4H-CSi, S–Mg complex (SC–MgSi), 4H polytype, charge +1, spin 1/2, on the quasi-cubic site of C and the quasi-cubic site of Si, about C1 symmetry, nucleus: C with 3 Si at 1.81 to 1.84 Å and 1 Mg at 2.03 Å, 3.54 Å from the atom with the most spin | DD-PBE0 on HSE06 geometries | carbon-13 contact hyperfine coupling: 10.9 MHz | dipolar ¹³C hyperfine coupling constant T (A∥ = a_iso + 2T): 15.0 MHz | atomic spin population (Voronoi partitioning): 0.146 electrons
C [Fd-3m], Al on C's site next to interstitial C, charge -2, spin 1/2, about Cs symmetry, nucleus: C with 3 C at 1.32 to 1.44 Å and 1 Al at 2.04 Å, part of the defect, 1.32 Å from the atom with the most spin | DD-PBE0 on HSE06 geometries | carbon-13 contact hyperfine coupling: -23.8 MHz | dipolar ¹³C hyperfine coupling constant T (A∥ = a_iso + 2T): -2.19 MHz | atomic spin population (Voronoi partitioning): 0.002 electrons
monoclinic HfO2, S–C complex (SO–CO), charge -1, spin 1/2, on the O site with 4 Hf at a mean 2.20 Å and the O site with 3 Hf at a mean 2.08 Å, about C1 symmetry, nucleus: C with 4 Hf at 2.17 to 2.26 Å and 1 S at 2.39 Å, part of the defect and with the most spin | r²SCAN on HSE06 geometries (remark: this charge is never the stable one; in a test radical the isotropic part was over 25% off the all-electron value) | carbon-13 contact hyperfine coupling: 83.2 MHz | dipolar ¹³C hyperfine coupling constant T (A∥ = a_iso + 2T): 46.9 MHz
beta-Ga2O3 [C2/m], C on O's site, charge -1, spin 1/2, on the O site with 3 Ga at a mean 1.87 Å, about Cs symmetry, nucleus: C with 3 Ga at 1.87 to 1.90 Å, part of the defect and with the most spin | r²SCAN on HSE06 geometries (remark: in a test radical the isotropic part was over 25% off the all-electron value) | carbon-13 contact hyperfine coupling: 154 MHz | dipolar ¹³C hyperfine coupling constant T (A∥ = a_iso + 2T): 70.9 MHz
alpha-Al2O3 [R-3c], C on Al's site next to C on Al's site, charge +3, spin 1/2, about C1 symmetry, nucleus: C with 3 O at 1.26 to 1.31 Å, part of the defect, 2.83 Å from the atom with the most spin | r²SCAN on HSE06 geometries (remark: in a test radical the isotropic part was over 25% off the all-electron value) | carbon-13 contact hyperfine coupling: -0.21 MHz | dipolar ¹³C hyperfine coupling constant T (A∥ = a_iso + 2T): 0.72 MHz
zinc blende BN, H–C complex (H_{i}–C_{N}), charge -1, spin 1/2, about Cs symmetry, nucleus: C with 4 B at 1.52 to 1.56 Å, part of the defect, 1.52 Å from the atom with the most spin | HSE06 (remark: this charge is never the stable one) | carbon-13 contact hyperfine coupling: -13.4 MHz | dipolar ¹³C hyperfine coupling constant T (A∥ = a_iso + 2T): 3.06 MHz | atomic spin population (Voronoi partitioning): 0.013 electrons | integrated s spin density inside the atomic PAW sphere: -0.002 electrons | PAW-sphere p spin population of the atom: -0.001 electrons